Computed values

Sr3Pt2Au2Ge4 (space group Immm) by r2SCAN meta-GGA -> heat of formation -0.8 eV per atom